First-principles data

cleavage of SiH3CH2CHCH2* into CH2CHCH2* and SiH3* on IrSi(011) terminated by Si (axis convention b < a < c); optB88-vdW//rev-vdW-DF2 (remark: not checked against measurements; a pose with a barely broken bond is lower); reaction energy relative to isolated adsorbed species, without coadsorbate interactions -1.18 eV
baddeleyite-type HfO2, C on the O site, on O bonded to 4 Hf at 2.20 Å on average, magnetization 1 μB per cell at charge +1 and 0 μB per cell at charge 0, not the lowest-energy form at charge +1; DD-r²SCAN (remark: one charge is never the lowest (negative U); the host also self-traps holes; such values missed their lab check); vertical photoluminescence energy for hole capture at charge 0 2.10 eV; E_abs for hole photoemission to the valence band from q = +1 (vertical) 4.58 eV
isolated system of one neutral molybdenum atom and one neutral cesium atom, lowest state identified, negative values mean the cesium end is negative; scalar-relativistic r²SCAN; dipole moment at R = 2.4 Å 6.32 D; dipole moment at R = 2.6 Å 6.54 D; dipole moment at R = 2.8 Å 6.66 D; dipole moment at R = 3 Å 6.62 D
gaseous Ru(allyl)Cl(CO), name: (allyl)(carbonyl)chlororuthenium; binary-encounter-Bethe (BEB) theory on Hartree-Fock orbitals with an ωB97M-V threshold (remark: not checked against measurements; Hartree-Fock's electronic state may differ from DFT's); maximum total electron-impact ionization cross section 17.5 Å²; electron energy at the peak of the ionisation cross section 79 eV
SiHCl2(ads) → SiHCl(ads) + Cl(ads) on the Ni(111) surface; harmonic transition-state theory on optB88-vdW//rev-vdW-DF2 (remark: the same calculation in rev-vdW-DF2 missed its lab check on barriers); decadic logarithm of the forward rate coefficient in s⁻¹ at 200 °C 11.9; decadic logarithm of the forward rate coefficient in s⁻¹ at 300 °C 12.0; decadic logarithm of the forward rate coefficient in s⁻¹ at 400 °C 12.0; log10(k_rev/s⁻¹) at 300 °C, per site at unit coverages 7.7
Al (No. 225), interstitial H at the 60° dislocation with Burgers vector b = 1/2⟨110⟩, 1/2⟨110⟩(111) slip system, dislocation line along ⟨110⟩, one defect every 8.5 Å along the dislocation; GGA-PBEsol; distance between H and its closest neighboring atom in the bulk 1.86 angstrom; net charge on the hydrogen atom from Löwdin population analysis, in the bulk -0.10 e
*CH4 → *CH3 + *H on the Ni/Si-terminated NiSi(111) facet; r²SCAN+rVV10//rev-vdW-DF2 (remark: not checked against measurements); reaction energy relative to isolated adsorbed species, without coadsorbate interactions -1.16 eV
electron-impact fragmentation of Ni(CO)3(NH3) gas into the anion Ni(CO)3⁻ and the cation NH3⁺; ωB97M-V//ωB97X-D3(BJ) (remark: not checked against measurements); thermochemical threshold at 0 K 9.77 eV